Compound & Space group & System & Method & Remark & Result \\
\hline
orthorhombic ordered Al$_{0.75}$Ga$_{0.25}$P$_{0.5}$As$_{0.5}$ & Amm2 & - & HISS & - & computed band gap 2.18 eV \\
rhombohedral Ga$_{2}$Al$_{3}$PBi$_{4}$ & R3m & - & PBEsol+D3(BJ) & - & volume 28.3 Å³/atom \\
tetragonal Ba$_{2}$HfSe$_{4}$ & I4/mmm & - & r²SCAN & - & volume 31.1 Å³/atom \\
rhombohedral Sr$_{3}$VPO$_{8}$ & R3m & P = 10 GPa & r2SCAN+D3(BJ)-ATM & - & computed smallest direct gap 4.509 eV \\
orthorhombic ordered GdP$_{0.75}$Sb$_{0.25}$ & Cmmm & - & PBEsol & - & bulk modulus 78 GPa \\
trigonal TiMo$_{3}$S$_{2}$Se$_{6}$ & P3m1 & - & r2SCAN+D3(BJ) & - & lowest optical phonon at the zone centre (negative if imaginary) 17.30 cm⁻¹ \\
inverse perovskite Sr$_{3}$PbO & - & -1% biaxial strain parallel to (110) & r²SCAN & - & density 5.942 g/cm³; mean distance to the nearest neighbour 2.777 Å; shortest distance from Pb to its first shell of neighbours 3.617 Å; longest distance from Pb to its first shell of neighbours 3.670 Å; strain normal to the (110) plane 0.437 % \\
hexagonal MoRh & P$\bar{6}$m2 & using the RuRh cell parameters & LAK & - & density of states within about 0.2 eV of the Fermi level 0.863 states/eV per atom; mean Fermi velocity 5.087 10⁵ m/s \\
orthorhombic SnCSi & Imm2 & +2.4% biaxial strain parallel to (001) & r²SCAN & - & longest distance from C to its first shell of neighbours 2.251 Å; strain normal to the (001) plane -2.087 % \\
baddeleyite-type NbNO & - & +1.5% biaxial strain parallel to (010) & r²SCAN & - & energy relative to the unstrained cell 6.789 meV/atom; mean in-plane stress, positive in tension 6.672 GPa \\
tetragonal LaRh$_{2}$Zn$_{2}$B & P4/mmm & - & WC & - & density of states within about 0.2 eV of the Fermi level 0.337 states/eV per atom \\
orthorhombic Al$_{3}$P$_{2}$As & Imm2 & - & rMGGAC & doubtful & mean electron mass 0.33 m_e \\
tetragonal AlB$_{2}$N$_{2}$P & I$\bar{4}$m2 & - & r²SCAN & - & energy of formation -0.73 eV/atom \\
tetragonal K$_{2}$ZnSiS$_{4}$ & I$\bar{4}$ & - & r²SCAN & - & energy of formation -1.20 eV/atom \\
rhombohedral CdTl$_{4}$Sb$_{4}$Se & R3m & - & r²SCAN & without LO-TO splitting & top optical phonon 160 cm-1 \\
rhombohedral ordered In$_{0.75}$Ga$_{0.25}$P$_{0.75}$Sb$_{0.25}$ & R3m & [1$\bar{1}$00] axis strained uniaxially by +3% & r²SCAN & - & lattice constant a 4.303 Å; lattice constant c 41.04 Å; density 4.857 g/cm³; mean distance to the nearest neighbour 2.522 Å; shortest distance from Sb to its first shell of neighbours 2.620 Å; longest distance from Sb to its first shell of neighbours 2.832 Å \\
orthorhombic LaTiC & Pmmn & - & HSE06 & - & density of states within about 0.2 eV of the Fermi level 0.777 states/eV per atom \\
Co3Zn & P4/mmm & - & SCAN & - & density of states within about 0.2 eV of the Fermi level 0.492 states/eV per atom; mean Fermi velocity 4.645 10⁵ m/s; spin polarisation near the Fermi level -47.18 %; largest spin moment on one atom 1.864 μB \\
tetragonal Ca$_{4}$BiTeSBr & I$\bar{4}$m2 & - & r²SCAN & - & computed band gap 1.50 eV \\
orthorhombic ordered Sr$_{0.5}$Ca$_{0.5}$Br$_{2}$ & Cmmm & - & TASK & doubtful & mean electron mass 1.08 m_e \\
hexagonal Ti$_{6}$InSb$_{2}$ & P$\bar{6}$2m & - & PBEsol & - & energy of formation -0.34 eV/atom \\
monoclinic ordered Mg$_{0.25}$Cd$_{0.75}$Se$_{0.25}$Te$_{0.75}$ & Cm & - & MACE-MPA-0+D3(BJ) (machine-learned potential) & - & bulk modulus 40 GPa \\
orthorhombic ZnSnO$_{3}$ & Pnma & - & r2SCAN+D3(BJ) & - & mean electronic relative permittivity 4.474; long-wavelength refractive index (mean over directions) 2.115 \\
trigonal Mg$_{6}$Pd$_{2}$Zn & P$\bar{3}$m1 & - & PBEsol & - & bulk modulus 65 GPa \\